Relaxed structures from a DFT study of interstitial Cu at the threading screw (c-type) dislocation in GaN (P63mc)

They can include metastable forms and reference structures, such as a clean host or a free molecule. Learned potentials proposed many of the starting structures, and made any amorphous part.

The defect in the dipole's cell (CuGa336N336, charge -2, net moment 1 μB), relaxed in r2SCAN:
673
Lattice="17.5781 -19.2567 2.5678 20.6375 19.2567 -2.5087 0 0 10.3674" pbc="T T T"
N 15.408 13.248 -1.42
N 16.98 10.51 -1.35
N 23.316 10.565 -1.291
N 24.899 13.329 -1.278
N 20.147 10.543 -1.242
N 18.561 13.295 -1.198
N 21.726 13.323 -1.156
N 23.296 16.093 -0.982
Ga 13.751 8.684 -0.931
Ga 26.532 8.714 -0.86
N 20.125 16.081 -0.949
Ga 15.356 11.423 -0.818
Ga 15.345 5.941 -0.664
Ga 24.926 5.988 -0.657
Ga 16.946 8.688 -0.69
Ga 23.332 8.728 -0.653
Ga 24.929 11.473 -0.716
Ga 20.139 8.711 -0.595
Ga 18.541 11.449 -0.625
Ga 21.732 11.47 -0.591
Ga 16.941 14.191 -0.592
Ga 18.543 5.956 -0.51
Ga 21.736 5.973 -0.507
Ga 20.126 14.213 -0.463
Ga 23.321 14.221 -0.501
Ga 16.951 3.208 -0.33
Ga 20.142 3.221 -0.282
Ga 23.323 3.235 -0.349
Ga 18.514 16.961 -0.253
N 4.248 3.239 -0.241
Ga 21.702 16.966 -0.22
N 30.552 1.142 -0.067
Ga 12.194 0.459 0.024
Ga 15.381 0.465 -0.008
Ga 18.561 0.467 -0.001
Ga 21.723 0.478 -0.003
N 7.492 3.225 0.063
N 32.799 3.289 0.099
N 9.26 0.387 0.24
Ga 2.627 2.288 0.243
Ga 23.382 -2.271 0.344
Ga 5.824 2.284 0.361
Ga 34.422 2.288 0.425
Ga 13.825 -2.284 0.489
Ga 26.567 -2.276 0.538
N 9.05 5.942 0.498
N 31.218 6.001 0.548
Ga 24.98 -5.034 0.741
N 10.619 8.694 0.679
N 8.947 -3.145 0.792
N 10.735 3.208 0.807
N 29.46 3.348 0.84
N 29.653 8.754 0.779
N 7.432 -5.924 0.94
Ga 12.243 -5.023 0.925
Ga 10.633 -2.245 0.95
Ga 9.047 2.381 0.876
Ga 7.391 5.028 0.874
Ga 32.882 5.077 0.916
N 12.219 5.936 0.964
N 28.011 6.04 0.97
N 13.791 8.686 1.024
Ga 28.142 -5.05 1.131
N 31.448 -3.288 1.083
Ga 31.245 2.534 1.064
Ga 8.986 7.774 1.14
N 26.467 8.765 1.095
N 15.392 11.431 1.135
Ga 10.65 -7.773 1.169
N 24.893 11.511 1.239
N 5.815 -3.164 1.329
N 26.38 3.286 1.344
N 15.368 5.913 1.292
N 24.862 6.004 1.296
N 16.962 8.679 1.264
N 23.297 8.742 1.3
N 18.553 11.458 1.328
Ga 29.74 -7.815 1.413
Ga 9.063 -4.985 1.382
Ga 29.823 -2.308 1.375
Ga 29.759 0.065 1.449
N 13.795 3.131 1.435
Ga 10.581 5.019 1.387
Ga 29.65 5.121 1.414
N 18.544 5.93 1.444
N 21.713 5.957 1.447
N 20.132 8.707 1.358
N 21.72 11.487 1.362
N 16.981 14.217 1.362
Ga 7.48 -7.774 1.524
N 34.548 -3.205 1.499
N 27.879 0.581 1.535
Ga 12.163 7.781 1.524
N 20.139 14.237 1.491
N 23.308 14.257 1.454
Ga 31.349 -5.098 1.641
N 16.963 3.162 1.627
N 23.29 3.202 1.606
Ga 28.096 7.844 1.589
Ga 13.756 10.533 1.624
N 7.163 -0.373 1.674
N 20.135 3.181 1.673
Ga 26.516 10.584 1.741
N 18.559 16.996 1.702
N 21.718 17.003 1.734
Ga 5.877 -5.032 1.8
N 4.168 -0.391 1.816
N 32.977 -0.427 1.776
Ga 26.493 5.121 1.85
Ga 15.345 7.777 1.83
Ga 15.367 13.259 1.813
Ga 7.396 -2.254 1.902
N 1.034 -0.408 1.861
N 36.095 -0.405 1.92
N 15.407 0.392 1.948
N 24.89 0.438 1.914
Ga 28.014 2.427 1.866
Ga 13.749 5.023 1.863
Ga 24.915 7.839 1.871
Ga 16.949 10.523 1.881
Ga 23.327 10.572 1.94
N 12.248 0.287 1.979
N 18.574 0.417 1.955
N 21.74 0.428 1.954
Ga 18.543 7.787 1.994
Ga 21.733 7.809 2.008
Ga 20.137 10.546 1.988
Ga 18.541 13.285 2.031
Ga 24.925 13.326 1.951
Ga 32.924 -2.291 2.107
Ga 12.226 2.217 2.054
Ga 16.947 5.038 2.093
Ga 23.325 5.071 2.088
Ga 21.729 13.306 2.073
Ga 4.247 -2.28 2.198
N 20.204 -2.329 2.248
N 2.623 2.352 2.199
Ga 20.14 5.051 2.161
Ga 23.319 16.059 2.245
N 15.392 -16.02 2.34
N 18.61 -16.021 2.267
N 17.014 -2.338 2.278
N 23.403 -2.324 2.304
Ga 8.805 0.343 2.316
Ga 15.377 2.285 2.316
Ga 24.91 2.337 2.262
N 5.806 2.377 2.311
Ga 20.125 16.044 2.278
N 13.837 -2.361 2.441
Ga 18.558 2.298 2.392
Ga 21.738 2.31 2.386
N 34.448 2.374 2.384
N 17.006 -13.283 2.527
N 20.214 -13.284 2.521
N 18.615 -5.071 2.482
N 21.813 -5.068 2.515
N 26.639 -2.312 2.509
N 18.612 -10.546 2.618
N 17.016 -7.806 2.641
N 20.215 -7.808 2.614
N 15.421 -5.077 2.594
Ga 26.542 -0.376 2.632
Ga 2.602 0.462 2.599
Ga 5.716 0.472 2.594
N 13.808 -13.254 2.698
N 23.425 -13.294 2.693
N 15.414 -10.536 2.709
N 21.817 -10.548 2.683
N 23.416 -7.805 2.738
N 25.014 -5.052 2.697
Ga 17.001 -0.454 2.698
Ga 20.173 -0.447 2.691
Ga 23.346 -0.43 2.698
Ga 34.473 0.446 2.668
Ga 37.66 0.456 2.675
Ga 17.004 -16.971 2.82
N 13.816 -7.807 2.817
Ga 13.843 -0.46 2.756
Cu 31.71 0.693 2.785
N 8.964 2.269 2.832
N 7.422 5.055 2.827
N 25.017 -10.558 2.906
N 12.203 -10.521 2.949
N 12.234 -5.086 2.877
N 10.681 -2.42 2.91
N 32.875 5.155 2.868
N 26.606 -7.803 3.008
Ga 18.619 -3.201 2.972
Ga 21.808 -3.191 2.99
N 31.218 2.619 2.957
Ga 4.201 3.21 2.985
Ga 18.605 -14.221 3.076
N 10.611 -7.76 3.126
N 28.213 -5.043 3.091
Ga 15.445 -3.209 3.072
Ga 25.016 -3.154 3.126
Ga 10.716 -0.535 3.114
N 9.031 7.757 3.097
Ga 15.415 -14.221 3.16
Ga 21.791 -14.222 3.154
Ga 20.203 -11.466 3.247
Ga 17.032 -5.957 3.21
Ga 20.214 -5.951 3.174
Ga 17.018 -11.468 3.258
Ga 18.618 -8.71 3.263
Ga 21.802 -8.706 3.316
Ga 23.401 -5.939 3.284
N 9.011 -4.985 3.343
Ga 7.375 3.176 3.276
N 10.626 4.964 3.349
Ga 23.385 -11.47 3.4
Ga 13.835 -11.448 3.425
Ga 15.436 -8.71 3.362
N 29.787 -7.807 3.371
Ga 13.856 -5.97 3.4
Ga 12.303 -3.238 3.376
N 29.949 -2.373 3.397
Ga 32.92 3.281 3.354
N 29.611 5.135 3.366
Ga 24.98 -8.711 3.519
N 7.432 -7.741 3.481
N 12.205 7.741 3.481
N 28.057 7.837 3.548
Ga 12.241 -8.696 3.6
Ga 26.572 -5.939 3.558
N 31.42 -5.085 3.593
Ga 28.232 -3.167 3.601
N 13.795 10.512 3.579
Ga 10.648 -11.448 3.734
Ga 10.656 -5.928 3.748
Ga 8.978 5.92 3.722
N 26.484 10.585 3.697
Ga 28.153 -8.716 3.843
N 5.845 -4.975 3.759
N 27.958 2.329 3.813
N 13.796 4.979 3.82
N 26.456 5.086 3.809
Ga 31.291 5.97 3.774
N 15.379 7.753 3.785
N 24.89 7.825 3.826
N 16.973 10.52 3.834
N 15.393 13.277 3.763
Ga 9.063 -8.683 3.935
N 7.43 -2.17 3.861
Ga 29.642 3.274 3.938
N 18.555 7.772 3.947
Ga 10.574 8.692 3.906
N 20.144 10.545 3.941
N 23.311 10.572 3.894
N 24.895 13.337 3.907
Ga 29.752 -5.96 3.984
Ga 9.079 -3.163 3.996
Ga 29.997 -0.475 3.998
N 12.24 2.174 3.999
Ga 10.562 3.133 4
N 16.966 5.006 4.048
N 23.302 5.045 4.043
N 21.725 7.796 3.961
Ga 29.702 8.733 4.006
N 18.559 13.296 3.984
N 21.724 13.325 4.028
N 33.008 -2.246 4.065
N 20.138 5.024 4.115
Ga 7.477 -5.924 4.168
N 4.257 -2.232 4.154
N 24.871 2.293 4.217
Ga 12.154 5.925 4.192
Ga 28.104 6.006 4.229
N 20.124 16.08 4.235
N 23.294 16.095 4.202
Ga 31.388 -3.265 4.314
N 15.381 2.243 4.269
N 18.556 2.262 4.346
N 21.724 2.274 4.34
Ga 13.751 8.69 4.252
Ga 26.517 8.745 4.329
Ga 15.349 11.441 4.363
N 5.852 0.533 4.527
Ga 15.345 5.943 4.52
Ga 24.916 6 4.53
Ga 16.943 8.694 4.493
Ga 23.325 8.734 4.532
Ga 24.922 11.484 4.47
Ga 5.894 -3.174 4.554
N 20.158 -0.484 4.645
N 26.444 -0.47 4.612
N 2.654 0.502 4.551
N 34.549 0.507 4.633
N 37.696 0.498 4.629
Ga 26.501 3.275 4.585
Ga 20.136 8.713 4.589
Ga 18.539 11.45 4.559
Ga 21.729 11.472 4.593
Ga 16.942 14.19 4.59
Ga 34.522 -3.226 4.718
N 13.775 -0.508 4.712
N 16.976 -0.491 4.652
N 23.321 -0.48 4.651
Ga 13.742 3.196 4.658
Ga 18.542 5.958 4.673
Ga 21.733 5.976 4.677
Ga 20.125 14.212 4.722
Ga 23.318 14.225 4.684
N 17.014 -16.91 4.776
Ga 28.081 0.522 4.777
Ga 23.328 3.24 4.837
N 18.6 -3.225 4.927
N 21.806 -3.224 4.947
Ga 7.505 -0.406 4.913
N 31.379 0.512 4.921
N 4.253 3.238 4.941
Ga 16.954 3.209 4.854
Ga 20.146 3.221 4.903
Ga 18.515 16.955 4.936
N 18.61 -14.171 5.03
N 15.393 -3.229 5.029
Ga 21.7 16.966 4.965
N 15.415 -14.164 5.116
N 21.803 -14.169 5.107
N 20.214 -5.964 5.128
N 25.02 -3.22 5.089
Ga 1.062 -0.461 5.091
Ga 4.258 -0.45 5.05
Ga 32.947 -0.473 5.07
Ga 36.102 -0.471 5.145
N 10.463 -0.405 5.094
Ga 24.916 0.509 5.121
N 17.013 -11.433 5.212
N 20.212 -11.438 5.2
N 18.614 -8.699 5.217
N 17.009 -5.96 5.164
N 23.421 -5.967 5.241
Ga 12.197 0.46 5.208
Ga 15.385 0.466 5.176
Ga 18.572 0.468 5.183
Ga 21.75 0.48 5.181
N 7.494 3.224 5.246
N 15.412 -8.688 5.315
N 21.817 -8.707 5.27
N 12.168 -3.201 5.34
N 32.893 3.28 5.287
N 23.41 -11.455 5.353
N 13.819 -11.406 5.379
N 13.799 -5.954 5.356
N 9.261 0.387 5.424
Ga 2.635 2.287 5.427
Ga 18.602 -16.048 5.494
N 25.014 -8.729 5.474
N 26.616 -5.977 5.515
Ga 17.011 -2.283 5.507
Ga 20.202 -2.279 5.475
Ga 23.395 -2.263 5.528
Ga 5.827 2.283 5.545
Ga 15.42 -16.053 5.559
N 12.203 -8.684 5.557
N 28.258 -3.204 5.565
Ga 34.489 2.27 5.613
Ga 20.196 -13.295 5.75
N 10.612 -11.43 5.692
N 10.592 -5.924 5.708
Ga 18.617 -5.031 5.712
Ga 21.805 -5.027 5.743
Ga 13.827 -2.282 5.673
Ga 26.587 -2.243 5.704
N 9.05 5.937 5.681
N 31.244 5.968 5.735
Ga 17.017 -13.296 5.756
Ga 18.612 -10.54 5.848
N 28.2 -8.742 5.799
Ga 20.21 -7.785 5.844
Ga 15.43 -5.034 5.824
Ga 13.853 -13.263 5.932
Ga 23.376 -13.306 5.919
Ga 15.435 -10.529 5.942
Ga 21.795 -10.543 5.912
N 9.021 -8.68 5.891
Ga 17.026 -7.783 5.872
N 29.801 -5.977 5.939
Ga 24.989 -5.016 5.924
Ga 31.309 2.285 5.851
N 29.6 3.219 5.887
N 10.618 8.681 5.862
Ga 13.837 -7.783 6.048
Ga 23.395 -7.786 5.966
N 8.948 -3.14 5.976
N 10.736 3.205 5.991
N 29.662 8.735 5.963
Ga 24.979 -10.56 6.133
N 7.43 -5.915 6.124
Ga 12.246 -5.019 6.109
Ga 10.635 -2.242 6.134
Ga 9.048 2.38 6.059
Ga 7.391 5.025 6.057
Ga 32.897 5.041 6.114
N 12.22 5.93 6.148
Ga 12.242 -10.53 6.179
Ga 26.568 -7.793 6.232
N 28.081 5.966 6.184
N 13.794 8.675 6.207
Ga 28.152 -5.022 6.297
N 31.408 -3.197 6.253
Ga 8.983 7.768 6.322
N 26.49 8.735 6.285
N 15.398 11.411 6.315
Ga 10.652 -7.762 6.354
N 16.967 8.671 6.446
N 24.901 11.5 6.425
N 5.814 -3.16 6.513
N 26.502 3.174 6.537
N 15.371 5.908 6.476
N 24.902 5.96 6.483
N 20.14 8.7 6.542
N 23.314 8.724 6.486
N 18.559 11.45 6.512
N 21.727 11.48 6.547
N 16.986 14.198 6.544
Ga 29.742 -7.799 6.597
Ga 9.064 -4.98 6.566
Ga 29.724 -2.271 6.598
N 13.798 3.129 6.62
Ga 10.581 5.016 6.571
Ga 29.723 4.985 6.608
N 18.552 5.925 6.628
N 21.73 5.945 6.632
N 23.31 14.254 6.639
Ga 7.478 -7.763 6.708
N 34.55 -3.204 6.673
Ga 12.163 7.775 6.707
N 20.14 14.236 6.676
Ga 31.334 -5.046 6.814
N 28.233 0.341 6.785
N 16.97 3.159 6.811
N 23.334 3.18 6.794
Ga 28.12 7.797 6.779
Ga 13.759 10.519 6.807
N 7.163 -0.371 6.859
N 20.152 3.175 6.858
Ga 26.524 10.565 6.926
N 18.544 16.996 6.89
N 21.713 17.004 6.919
Ga 5.875 -5.028 6.985
N 1.032 -0.409 7.046
N 4.167 -0.39 7.001
N 32.966 -0.445 7.041
Ga 28.171 2.293 7.03
Ga 13.751 5.02 7.047
Ga 26.537 5.048 7.029
Ga 15.349 7.772 7.014
Ga 15.376 13.232 6.995
Ga 7.396 -2.252 7.086
N 29.481 -0.375 7.148
N 36.09 -0.415 7.104
N 15.412 0.391 7.132
N 18.585 0.415 7.138
N 21.77 0.421 7.136
N 24.969 0.401 7.084
Ga 24.933 7.809 7.054
Ga 16.956 10.512 7.064
Ga 23.334 10.56 7.123
Ga 24.928 13.319 7.135
N 12.25 0.285 7.163
Ga 12.229 2.215 7.239
Ga 18.549 7.782 7.178
Ga 21.742 7.8 7.192
Ga 20.143 10.54 7.173
Ga 18.546 13.276 7.216
Ga 32.927 -2.334 7.29
Ga 16.952 5.035 7.277
Ga 20.15 5.045 7.346
Ga 23.345 5.053 7.275
Ga 21.731 13.303 7.257
N 18.623 -16.018 7.449
Ga 4.246 -2.279 7.383
N 20.208 -2.33 7.431
N 2.623 2.351 7.383
Ga 23.317 16.059 7.429
N 15.425 -16.014 7.517
N 17.016 -2.338 7.461
N 23.41 -2.335 7.487
Ga 8.806 0.343 7.501
Ga 15.381 2.284 7.499
Ga 24.959 2.299 7.45
N 5.805 2.377 7.494
Ga 20.118 16.047 7.463
N 13.838 -2.362 7.625
Ga 31.324 0.411 7.645
Ga 18.567 2.296 7.576
Ga 21.759 2.303 7.569
N 34.465 2.339 7.57
N 17.013 -13.28 7.71
N 20.216 -13.284 7.704
N 18.615 -5.07 7.666
N 21.81 -5.07 7.697
N 26.645 -2.399 7.682
N 18.613 -10.545 7.801
N 17.016 -7.806 7.825
N 20.214 -7.808 7.797
N 15.42 -5.078 7.778
Ga 26.571 -0.474 7.846
Ga 2.6 0.461 7.784
Ga 5.715 0.472 7.779
N 31.285 2.304 7.826
N 13.816 -13.26 7.888
N 23.424 -13.298 7.876
N 21.815 -10.552 7.866
N 15.414 -10.537 7.895
N 23.41 -7.814 7.921
N 25.004 -5.076 7.879
Ga 13.846 -0.461 7.94
Ga 17.007 -0.455 7.881
Ga 20.186 -0.448 7.873
Ga 23.377 -0.44 7.88
Ga 34.489 0.435 7.878
Ga 37.655 0.453 7.859
Ga 17.025 -16.972 8.003
N 13.816 -7.81 8.002
N 8.963 2.268 8.016
N 7.42 5.053 8.011
N 25.011 -10.572 8.087
N 12.205 -10.529 8.136
N 12.234 -5.088 8.061
N 10.681 -2.421 8.094
N 32.852 5.058 8.065
N 26.591 -7.843 8.185
N 28.182 -5.16 8.248
Ga 18.62 -3.2 8.156
Ga 21.808 -3.193 8.175
Ga 4.2 3.209 8.169
Ga 15.426 -14.222 8.345
Ga 18.61 -14.221 8.26
Ga 21.792 -14.224 8.338
N 10.612 -7.765 8.311
Ga 15.446 -3.209 8.256
Ga 25.004 -3.181 8.323
Ga 10.717 -0.536 8.298
N 9.028 7.752 8.281
Ga 17.02 -11.468 8.442
Ga 20.202 -11.467 8.431
Ga 18.616 -8.711 8.447
Ga 17.032 -5.957 8.394
Ga 20.212 -5.952 8.358
Ga 15.435 -8.712 8.547
Ga 21.797 -8.711 8.5
Ga 23.391 -5.951 8.468
N 9.012 -4.988 8.527
N 29.886 -2.653 8.522
Ga 7.374 3.175 8.46
Ga 32.839 3.154 8.476
N 10.625 4.962 8.532
Ga 13.836 -11.457 8.612
Ga 23.381 -11.477 8.583
N 29.787 -7.837 8.553
Ga 13.855 -5.972 8.585
Ga 12.303 -3.24 8.56
N 29.658 4.902 8.568
Ga 24.967 -8.731 8.702
N 7.436 -7.75 8.666
Ga 26.542 -5.994 8.746
N 12.204 7.736 8.665
N 28.079 7.773 8.731
Ga 12.24 -8.704 8.786
N 31.425 -5.141 8.763
Ga 28.152 -3.338 8.807
N 13.796 10.502 8.764
Ga 10.651 -11.477 8.919
Ga 10.656 -5.933 8.933
N 5.846 -4.978 8.943
Ga 8.977 5.917 8.906
N 26.493 10.562 8.88
Ga 28.148 -8.732 9.025
N 7.429 -2.171 9.045
N 27.926 2.234 8.982
N 13.795 4.977 9.004
N 26.458 5.047 8.978
Ga 31.266 5.898 8.955
N 15.38 7.749 8.969
N 24.897 7.809 9.006
Ga 9.065 -8.698 9.119
Ga 29.546 -0.898 9.137
N 18.559 7.768 9.131
N 21.729 7.792 9.144
Ga 10.572 8.685 9.091
Ga 29.75 -5.998 9.166
Ga 9.078 -3.165 9.18
N 32.994 -2.323 9.236
N 12.238 2.172 9.183
Ga 10.561 3.131 9.183
N 16.966 5.005 9.231
N 23.306 5.038 9.227
Ga 29.704 8.706 9.189
N 4.255 -2.232 9.339
Ga 29.724 2.91 9.275
N 20.139 5.023 9.298
Ga 7.478 -5.931 9.351
N 24.86 2.265 9.401
Ga 12.153 5.922 9.376
Ga 28.142 5.91 9.384
Ga 31.389 -3.345 9.51
N 15.379 2.242 9.453
N 18.552 2.261 9.529
N 21.716 2.271 9.521
N 31.223 0.066 9.576
Ga 5.893 -3.176 9.738
N 2.644 0.502 9.736
N 5.848 0.534 9.711
N 26.289 -0.578 9.788
N 16.968 -0.494 9.835
N 20.139 -0.489 9.825
N 23.272 -0.494 9.828
N 34.481 0.506 9.821
N 37.67 0.496 9.813
Ga 13.741 3.194 9.842
Ga 26.495 3.256 9.762
Ga 34.521 -3.251 9.912
N 13.772 -0.51 9.896
N 17.015 -16.914 9.961
Ga 27.878 0.5 9.974
N 18.594 -3.23 10.111
N 21.793 -3.233 10.131
Ga 7.502 -0.406 10.097
N 18.607 -14.174 10.215
N 15.39 -3.233 10.213
Ga 32.897 -0.544 10.224
Ga 4.252 -0.45 10.234
N 15.41 -14.178 10.3
N 21.801 -14.171 10.291
N 17.005 -5.966 10.348
N 20.208 -5.968 10.312
N 24.993 -3.252 10.282
Ga 1.047 -0.458 10.274
Ga 36.063 -0.461 10.335
N 10.461 -0.407 10.278
Ga 24.851 0.492 10.328
N 17.008 -11.44 10.396
N 20.208 -11.44 10.384
N 18.609 -8.704 10.401
N 23.409 -5.981 10.425
N 23.406 -11.46 10.537
N 15.405 -8.701 10.501
N 21.811 -8.712 10.454
N 13.795 -5.962 10.541
N 12.166 -3.205 10.524
N 13.805 -11.441 10.565
Ga 15.413 -16.064 10.749
Ga 18.6 -16.051 10.679
N 12.198 -8.703 10.742
N 25.006 -8.741 10.659
N 26.6 -6.007 10.704
Ga 17.007 -2.286 10.69
Ga 20.195 -2.281 10.659
N 28.202 -3.286 10.752
Ga 17.01 -13.303 10.94
Ga 20.193 -13.298 10.934
N 10.605 -11.482 10.876
N 10.591 -5.933 10.892
Ga 18.613 -5.035 10.896
Ga 21.8 -5.033 10.927
Ga 18.607 -10.544 11.032
N 28.194 -8.754 10.984
Ga 20.206 -7.789 11.028
Ga 15.427 -5.039 11.008
Ga 13.826 -13.308 11.111
Ga 23.374 -13.308 11.103
Ga 15.423 -10.546 11.124
Ga 21.792 -10.547 11.096
N 9.022 -8.701 11.075
Ga 17.02 -7.79 11.056
N 29.794 -6 11.126
Ga 13.831 -7.793 11.232
Ga 23.39 -7.794 11.151
Ga 24.975 -10.566 11.318
Ga 12.231 -10.556 11.361
Ga 26.562 -7.809 11.42
